{"formula": "monoclinic rubidium tetrachloroaurate(III)", "sg": "C2/c", "xc": "HSE06 with spin-orbit coupling", "E_g,dir − E_g (HSE06+SOC) [eV]": 0.00, "SOC-induced band gap narrowing (HSE06) [eV]": 0.02}
{"formula": "hexagonal IrZn", "sg": "P6_3/mmc", "xc": "DFT (r2SCAN)", "cell volume per atom [A^3/atom]": 13.8}
{"formula": "Ge2Sb2Te4Se", "sg": "P3m1", "xc": "r²SCAN+D4", "net magnetization [μB per atom]": 0.00}
{"formula": "orthorhombic RbFePdF6", "sg": "Pmmm", "xc": "r²SCAN+U", "calculated E_g^dir [eV]": 1.68}
{"formula": "hexagonal Cr2IrN", "sg": "P-6m2", "xc": "DFT (r2SCAN)", "largest atom-resolved magnetic moment [Bohr magnetons]": 2.04, "spontaneous magnetization [T]": 0.00, "absolute spin polarisation at the Fermi level [%]": 0.0, "energy by which FM order is favored over the best competing order [meV per magnetic atom]": -281.2}
{"formula": "monoclinic ScTaFeSi2", "sg": "C2/m", "xc": "DFT (r2SCAN)", "density [g/cm3]": 7.57, "energy relative to the most stable decomposition products [meV/atom]": 97, "cohesive energy per atom [eV/atom]": 5.78, "density of states at the Fermi energy [per eV per atom]": 0.28}
{"formula": "pyrite copper disulphide", "xc": "DFT (PBE)", "shear modulus μ [GPa]": 32, "E-modulus [GPa]": 84}
{"formula": "triclinic HgSc2Se4", "sg": "P-1", "xc": "r²SCAN+rVV10", "cell volume per atom [A^3/atom]": 25.2}
{"formula": "monoclinic Ag2FeO3", "sg": "C2", "xc": "DFT (r2SCAN)", "largest atom-resolved magnetic moment [Bohr magnetons]": 3.78, "spontaneous magnetization [T]": 0.00, "energy by which FM order is favored over the best competing order [meV per magnetic atom]": -4}
{"formula": "monoclinic CaAl2SiO6", "sg": "Cc", "xc": "DD-r²SCANH", "calculated bandgap energy [eV]": 8.63}
{"formula": "tetragonal titanyl fluoride", "sg": "I4_1", "xc": "DFT (r2SCAN)", "net magnetization [μB per atom]": 0.00}
{"formula": "SrGa2As2", "sg": "R-3m", "xc": "DFT (PBE)", "formation enthalpy [eV/atom]": -0.65}